DFT results

Cu4SSeTe2 [P3m1], biaxially strained by +3% in the (10-10) plane by HSE06 -> volume 21.2 Å³ per atom
ordered Ba0.5Ca0.5Te [P4/mmm] by PET-OMat-S (machine-learned potential) -> volume 39.3 Å³ per atom